Q: What does r2SCAN give for Si substituting for Co at the coincidence interface of Si-terminated CoSi2(111) with Ru(0001) (a single antisite atom per 0.86 nm², 7:13 in-plane cell ratio, misoriented by 5.2°, Ru strained 2%/2%) (remark: not checked against measurements; an idealized interface, with no sites tried inside the Ru; the conductor would break within itself first)?
A: The free-surface segregation energy from a substitutional site in bulk CoSi2 (negative if bound) (antisite atom on the Ru fracture surface) is -1.08 eV.

Q: What does r2SCAN+rVV10 give for Cl substituting for Si at the coincidence interface of Si-terminated CoSi2(111) with two sheets of graphene (one solute atom per 1.10 nm², matched at 3:7 surface cells, rotated by 10.9°, graphene strained by 0.1% and 0.1%) (remark: not checked against measurements; an idealized interface, with no sites tried inside the graphene)?
A: The free-surface segregation energy from a substitutional site in bulk CoSi2 (negative if bound) (solute on the CoSi2 fracture surface) is -3.57 eV.

Task: estimate the r2SCAN result for an atom of carbon in place of silicon at the coincidence boundary between Si-terminated (111) CoSi2 and Ta-terminated (0001) TaN of the WC structure type (area per solute 0.86 nm², supercell with 7:12 surface cells, rotation angle 10.9°, in-plane strains in TaN of -2.2% and -2.2%) (remark: not checked against measurements; an idealized interface, with no sites tried inside the TaN; the conductor would break within itself first).
Answer: free-surface segregation energy from a substitutional site in bulk CoSi2 (negative if bound) (solute on the CoSi2 fracture surface) -0.85 eV

Q: What does r2SCAN give for Si substituting for Co at the coincidence interface of Si-terminated CoSi2(111) with Si-terminated 3C-SiC(111) (single antisite per 1.10 nm², domain-matched 9:13 in surface cells, rotated 13.9°, residual strain of 1.5% and 1.5% in the SiC) (remark: not checked against measurements; an idealized interface, with no sites tried inside the SiC)?
A: The free-surface segregation energy from a substitutional site in bulk CoSi2 (negative if bound) (antisite atom on the CoSi2 fracture surface) is -1.63 eV.

Q: What does r2SCAN give for Ru substituting for Co at the coincidence interface of Si-terminated CoSi2(111) with β-Si3N4(0001) (area per solute 0.49 nm², supercell with 4:1 surface cells, rotation angle 0°, in-plane strains in Si3N4 of -1.2% and -1.2%) (remark: not checked against measurements; an idealized interface, with no sites tried inside the Si3N4; the fracture surfaces are metastable)?
A: The free-surface segregation energy from a substitutional site in bulk CoSi2 (negative if bound) (solute on the CoSi2 fracture surface) is -0.53 eV.